HSEsol run on PdCd (Pm-3m) finished: theoretical Eg = 0.00 eV
HSE06 run on GaIn4As3P2 (R3m) finished: theoretical Eg = 0.53 eV